Calculated properties

With HSE03, we obtain for the GeSiO4(100) surface (space group Cmmm, No. 65) (12.3 Å film) a valence band maximum below the vacuum level of 9.19 eV.

Calculations on a sheet of boron nitride (space group P-6m2, No. 187) (2 layers) with SCAN (remark: doubtful) yield an electron affinity of 1.14 eV. In experiments on BN (cubic, F-43m), the electron affinity is -0.3 eV.